Simulation summary

Q: What does r²SCAN give for a (11-20) slab of RbLi2YCl6 (rubidium lithium yttrium chloride) (#148) (6.5 Å thick)?
A: The E_vac − E_VBM is 7.31 eV.

Task: estimate the PET-OMAD-S+D3(BJ) (machine-learned potential) result for Ga2S2Te (Cc).
Answer: frequency of the lowest Γ-point optical mode (negative values denote imaginary frequencies) 48.60 cm⁻¹

Q: What does GGA-PBEsol give for the (110) surface of Co2CuAl3 (P4/mmm) (4.0 Å film)?
A: The average DOS within approximately ±0.2 eV of the Fermi level is 0.826 states/eV per atom and the highest spin magnetic moment among all atomic sites is 0.688 μ_B.

Q: What does r²SCAN give for HfZrSeTe3 (#8) (remark: doubtful: it includes the strain energy of another functional's geometry)?
A: The E_f is -1.15 eV atom⁻¹.

Q: What does r²SCAN+rVV10 give for the point defect In_Co (site 1 of 2) in Co3Se4O10Cl2 (#12) (site fraction 1/6) (remark: doubtful: it includes the strain energy of another functional's geometry)?
A: The substitutional energy is -0.19 eV.

Q: What does r²SCAN+D3(BJ) give for intermetallic Mo2Zn9Al3 (#164)?
A: The average DOS within approximately ±0.4 eV of the Fermi level is 0.261 states/eV per atom.

Task: estimate the PET-OMat-S (machine-learned potential) result for the point defect Hf_Lu in M'-LuTaO4 (#13) (site fraction 1/4) (remark: doubtful: it relaxed to a cell whose proportions differ from the given one's by over 8%).
Answer: substitutional energy 1.39 eV

Task: estimate the rev-vdW-DF2 result for a neutral Zn vacancy (site 2 of 4) in IrCoZn6 (Pmm2) (32-atom cell).
Answer: average DOS within approximately ±0.4 eV of the Fermi level 0.431 states/eV per atom